Calculated properties

## Ge2 Nb1 Si2 Ti3 in Pmmm, orthorhombic
DFT (r2SCAN) results
density of states within about 0.2 eV of the Fermi level: 0.547 states/eV per atom

## Ge3 Si1 Sn2 in Cm, monoclinic, uniaxial [010] strain of +0.5%
PET-OMAD-S (machine-learned potential) results
volume: 25.9 Å³ per atom

## Hf3Zr5N8 in P-6m2, P-6m2 order with 38% unlike pairs
DFT (r2SCAN) results
density of states within about 0.4 eV of the Fermi level: 0.243 states/eV per atom

## ordered Ge₀.₆Si₀.₄ in R3m, rhombohedral, -0.8% (0001) biaxial strain
DFT-PBE results
hole mass (harmonic mean over directions): 0.099 m_e
energy relative to the unstrained cell: 1.721 meV/atom
mean in-plane stress, positive in tension: -1.466 GPa

## tungstic oxide in Pm-3m, cubic
CHGNet 0.3.0 (machine-learned potential) results
lowest optical phonon at the zone centre (negative if imaginary): -157.7 cm⁻¹

## Cd1 Se1 Sn1 Te1 in R3m, rhombohedral, cell parameters taken from SnGeSeTe
DFT (LDA) results
remark: without LO-TO splitting
top optical phonon: 138 cm⁻¹

## Cr2 Pt1 Se2 Te4 in P3m1, trigonal
HSEsol results
largest spin moment on one atom: 3.309 μB

## Sb2 V3 in R-3m, rhombohedral, +1% (0001) biaxial strain
MACE-MPA-0 (machine-learned potential) results
volume: 18.1 Å³ per atom

## HfSnS4 in P3m1
r2SCAN+rVV10 results
hole mass (harmonic mean over directions): 0.930 m_e

## AlB3P4 in C2/m
DFT (r2SCAN) results
density of states within about 0.4 eV of the Fermi level: 0.064 states/eV per atom

## Au1 Gd1 Sb2 in P4/nmm, tetragonal
MACE-MPA-0 (machine-learned potential) results
energy of formation: -0.68 eV per atom

## ordered BeSn₀.₅Si₀.₅N₂ in I-42m, tetragonal
DFT (LDA) results
density: 4.890 g/cm³
mean distance to the nearest neighbour: 1.791 Å